First-principles data

Crystal; Symmetry; experiment; Functional; Remark; Energy of formation [eV per atom]
CuZn2AlSe4; I-42m; -; LDA; -; -0.66
LaAlPAs; P3m1; -; GGA-PBEsol; -; -0.52
lead zirconate; P4mm; -; GGA-PBEsol; doubtful: it includes the strain energy of another functional's geometry; -2.54
AlGa2N3; P3m1; -; WC; doubtful: it includes the strain energy of another functional's geometry; -1.06
zinc germanium nitride; R-3m; -; PBE+D3(BJ); -; -0.11
strontium zirconate; R3m; SrZrO3 (Pnma): formation enthalpy -1767.3 kJ/mol (298 K); GGA-PBE; -; -3.28
La5YO9; P3m1; -; GGA-PBE; -; -3.41
Ta2V3CN4; Amm2; -; PET-OMat-S (machine-learned potential); -; -0.98
MgS3; P-42_1m; -; SCAN; doubtful: it includes the strain energy of another functional's geometry; -0.61
Pb2TiNbO6; P4/mmm; -; LDA; doubtful: it includes the strain energy of another functional's geometry; -2.50
GeSb2Se4; I-4m2; -; SevenNet-l3i5 (machine-learned potential); -; -0.18
PbWS2Se2; P2/m; -; r2SCAN+rVV10; doubtful: it includes the strain energy of another functional's geometry; -0.38
TaW2Si6; C2/m; -; TPSS; doubtful: it includes the strain energy of another functional's geometry; -0.43
Sn2SiGeSe8; Imm2; -; GGA-PBEsol; -; -0.07
GaYBN3; Cmcm; -; rSCAN; doubtful: it includes the strain energy of another functional's geometry; -0.63
SbGa2P2As; Imm2; -; GGA-PBE; -; -0.03
NbZrTi2Si8; Amm2; -; GGA-PBEsol; -; -0.65
B27-titanium monoboride; -; formation enthalpy -160.25 kJ/mol (298 K); PW91; -; -0.83
Mo2IrCu; Pmm2; -; PET-OMAD-S (machine-learned potential); -; -0.05
LaPtZnGa; R3m; -; GGA-PBEsol; -; -0.69
Cd4As2Se; P-6m2; -; MACE-MPA-0 (machine-learned potential); -; -0.18
PdPtS2; C2/m; -; LDA; -; -0.41
CuInGaO4; R3m; -; rVV10; doubtful: it includes the strain energy of another functional's geometry; -1.48
In4B3P7; Cm; -; MS2; doubtful: it includes the strain energy of another functional's geometry; -0.07